Calculated properties

[HSE06] AuCu3-type YPt3, crystal structure from r2SCAN: product ρλ of resistivity and mean free path (constant mean free path) = 11.6 ×10⁻¹⁶ Ω m²
[PBEsol] YRhGa (space group Pnma, no. 62), after r2SCAN structural relaxation, unit cell with b < a < c: product ρλ of resistivity and mean free path (constant mean free path, along a) = 15.0 ×10⁻¹⁶ Ω m², product ρλ of resistivity and mean free path (constant mean free path, along b) = 9.57 ×10⁻¹⁶ Ω m², product ρλ of resistivity and mean free path (constant mean free path, along c) = 46.8 ×10⁻¹⁶ Ω m², product ρλ of resistivity and mean free path (constant mean free path, from the conductivity's mean over directions) = 15.6 ×10⁻¹⁶ Ω m²
[HSE06] D019 ZrNi3, crystal structure from r2SCAN: product ρλ of resistivity and mean free path (constant mean free path, along a) = 44.1 ×10⁻¹⁶ Ω m², product ρλ of resistivity and mean free path (constant mean free path, along c) = 13.6 ×10⁻¹⁶ Ω m², product ρλ of resistivity and mean free path (constant mean free path, from the conductivity's mean over directions) = 25.2 ×10⁻¹⁶ Ω m²
[HSE06] TiPt8 (space group I4/mmm, no. 139), crystal structure from r2SCAN: product ρλ of resistivity and mean free path (constant mean free path, along a) = 8.16 ×10⁻¹⁶ Ω m², product ρλ of resistivity and mean free path (constant mean free path, along c) = 7.17 ×10⁻¹⁶ Ω m², product ρλ of resistivity and mean free path (constant mean free path, from the conductivity's mean over directions) = 7.81 ×10⁻¹⁶ Ω m²
[HSE06] BaPdSi3 (space group I4mm, no. 107), crystal structure from r2SCAN: product ρλ of resistivity and mean free path (constant mean free path, along a) = 12.9 ×10⁻¹⁶ Ω m², product ρλ of resistivity and mean free path (constant mean free path, along c) = 25.0 ×10⁻¹⁶ Ω m², product ρλ of resistivity and mean free path (constant mean free path, from the conductivity's mean over directions) = 15.4 ×10⁻¹⁶ Ω m²
[r2SCAN + spin-orbit coupling] L12 Pt3Ag (space group Pm-3m) (remark: not checked against measurements): product ρλ of resistivity and mean free path (constant mean free path) = 7.57 ×10⁻¹⁶ Ω m²
[PBEsol] MgIn (space group P4/mmm, no. 123), crystal structure from r2SCAN: product ρλ of resistivity and mean free path (constant mean free path, along a) = 7.46 ×10⁻¹⁶ Ω m², product ρλ of resistivity and mean free path (constant mean free path, along c) = 8.53 ×10⁻¹⁶ Ω m², product ρλ of resistivity and mean free path (constant mean free path, from the conductivity's mean over directions) = 7.78 ×10⁻¹⁶ Ω m²
[HSE06] RbTe2O6 (space group Fd-3m), r2SCAN structure (remark: its Fermi surface is small, so slight doping could change this greatly): product ρλ of resistivity and mean free path (constant mean free path) = 162 ×10⁻¹⁶ Ω m²
[LAK] Ca3Ga5 (space group Cmcm, no. 63), r²SCAN geometry, a < b < c setting: product ρλ of resistivity and mean free path (constant mean free path, along a) = 18.1 ×10⁻¹⁶ Ω m², product ρλ of resistivity and mean free path (constant mean free path, along b) = 68.7 ×10⁻¹⁶ Ω m², product ρλ of resistivity and mean free path (constant mean free path, along c) = 43.2 ×10⁻¹⁶ Ω m², product ρλ of resistivity and mean free path (constant mean free path, from the conductivity's mean over directions) = 32.3 ×10⁻¹⁶ Ω m²
[r2SCAN + spin-orbit coupling] RhSe2 (space group Pnma), r2SCAN structure, axes b < c < a (remark: it has a gap, or nearly one, in some functional, so may be no metal): product ρλ of resistivity and mean free path (constant mean free path, along a) = 118 ×10⁻¹⁶ Ω m², product ρλ of resistivity and mean free path (constant mean free path, along b) = 175 ×10⁻¹⁶ Ω m², product ρλ of resistivity and mean free path (constant mean free path, along c) = 136 ×10⁻¹⁶ Ω m², product ρλ of resistivity and mean free path (constant mean free path, from the conductivity's mean over directions) = 139 ×10⁻¹⁶ Ω m²
[HSE06] tetragonal Nb5Ge3, crystal structure from r2SCAN: product ρλ of resistivity and mean free path (constant mean free path, along a) = 22.5 ×10⁻¹⁶ Ω m², product ρλ of resistivity and mean free path (constant mean free path, along c) = 31.2 ×10⁻¹⁶ Ω m², product ρλ of resistivity and mean free path (constant mean free path, from the conductivity's mean over directions) = 24.8 ×10⁻¹⁶ Ω m²
[HSE06] InTaS2 (space group P63/mmc, no. 194), crystal structure from r2SCAN (remark: without dispersion, so weakly bound layers or chains may lie too far apart): product ρλ of resistivity and mean free path (constant mean free path, along a) = 18.3 ×10⁻¹⁶ Ω m², product ρλ of resistivity and mean free path (constant mean free path, along c) = 37.3 ×10⁻¹⁶ Ω m², product ρλ of resistivity and mean free path (constant mean free path, from the conductivity's mean over directions) = 22.0 ×10⁻¹⁶ Ω m²
[r2SCAN] LaAl (space group Cmcm, no. 63), DFT structure at the r2SCAN level, a axis longest and c shortest: product ρλ of resistivity and mean free path (constant mean free path, along a) = 53.8 ×10⁻¹⁶ Ω m², product ρλ of resistivity and mean free path (constant mean free path, along b) = 35.8 ×10⁻¹⁶ Ω m², product ρλ of resistivity and mean free path (constant mean free path, along c) = 25.7 ×10⁻¹⁶ Ω m², product ρλ of resistivity and mean free path (constant mean free path, from the conductivity's mean over directions) = 35.1 ×10⁻¹⁶ Ω m²
[r2SCAN + spin-orbit coupling] Ca4Rh3H12 (space group Im-3m), r2SCAN structure: product ρλ of resistivity and mean free path (constant mean free path) = 18.6 ×10⁻¹⁶ Ω m²
[r2SCAN] cubic ZrH2, crystal structure from r2SCAN (remark: the lattice has imaginary phonons at 295 K in one or more functionals): product ρλ of resistivity and mean free path (constant mean free path) = 13.5 ×10⁻¹⁶ Ω m²
[HSE06] antiperovskite Sc3InN (space group Pm-3m, no. 221), crystal structure from r2SCAN: product ρλ of resistivity and mean free path (constant mean free path) = 19.9 ×10⁻¹⁶ Ω m²
[r2SCAN] Pt2NiGe (space group Fmmm, no. 69), r²SCAN geometry, a < b < c setting: product ρλ of resistivity and mean free path (constant mean free path, along a) = 52.8 ×10⁻¹⁶ Ω m², product ρλ of resistivity and mean free path (constant mean free path, along b) = 41.8 ×10⁻¹⁶ Ω m², product ρλ of resistivity and mean free path (constant mean free path, along c) = 48.5 ×10⁻¹⁶ Ω m², product ρλ of resistivity and mean free path (constant mean free path, from the conductivity's mean over directions) = 47.2 ×10⁻¹⁶ Ω m²
[r2SCAN] YNiB4 (space group I4/mmm, no. 139), crystal structure from r2SCAN: product ρλ of resistivity and mean free path (constant mean free path, along a) = 23.1 ×10⁻¹⁶ Ω m², product ρλ of resistivity and mean free path (constant mean free path, along c) = 21.3 ×10⁻¹⁶ Ω m², product ρλ of resistivity and mean free path (constant mean free path, from the conductivity's mean over directions) = 22.5 ×10⁻¹⁶ Ω m²
[PBEsol] ZrPd (space group Cmcm, no. 63), r²SCAN geometry, a < c < b setting (remark: the lattice has imaginary phonons at 295 K in one or more functionals): product ρλ of resistivity and mean free path (constant mean free path, along a) = 14.7 ×10⁻¹⁶ Ω m², product ρλ of resistivity and mean free path (constant mean free path, along b) = 16.8 ×10⁻¹⁶ Ω m², product ρλ of resistivity and mean free path (constant mean free path, along c) = 19.9 ×10⁻¹⁶ Ω m², product ρλ of resistivity and mean free path (constant mean free path, from the conductivity's mean over directions) = 16.9 ×10⁻¹⁶ Ω m²
[r2SCAN + spin-orbit coupling] hexagonal ZrP (space group P63/mmc, no. 194), crystal structure from r2SCAN: product ρλ of resistivity and mean free path (constant mean free path, along a) = 22.2 ×10⁻¹⁶ Ω m², product ρλ of resistivity and mean free path (constant mean free path, along c) = 37.5 ×10⁻¹⁶ Ω m², product ρλ of resistivity and mean free path (constant mean free path, from the conductivity's mean over directions) = 25.7 ×10⁻¹⁶ Ω m²
[LAK] Li4RhH5 (space group I4/mmm, no. 139), crystal structure from r2SCAN: product ρλ of resistivity and mean free path (constant mean free path, along a) = 19.7 ×10⁻¹⁶ Ω m², product ρλ of resistivity and mean free path (constant mean free path, along c) = 15.8 ×10⁻¹⁶ Ω m², product ρλ of resistivity and mean free path (constant mean free path, from the conductivity's mean over directions) = 18.2 ×10⁻¹⁶ Ω m²
[HSE06] CaPdPb (space group P-62m, no. 189), crystal structure from r2SCAN: product ρλ of resistivity and mean free path (constant mean free path, along a) = 23.0 ×10⁻¹⁶ Ω m², product ρλ of resistivity and mean free path (constant mean free path, along c) = 16.9 ×10⁻¹⁶ Ω m², product ρλ of resistivity and mean free path (constant mean free path, from the conductivity's mean over directions) = 20.5 ×10⁻¹⁶ Ω m²
[r2SCAN + spin-orbit coupling] Y6Pt13Al4 (space group Im-3m), r2SCAN structure: product ρλ of resistivity and mean free path (constant mean free path) = 35.1 ×10⁻¹⁶ Ω m²
[LAK] Ba3Ge2N2 (space group P21/m, no. 11), after r2SCAN structural relaxation, unit cell with b < a < c (remark: without dispersion, so weakly bound layers or chains may lie too far apart): product ρλ of resistivity and mean free path (constant mean free path, from the conductivity's mean over directions) = 56.7 ×10⁻¹⁶ Ω m²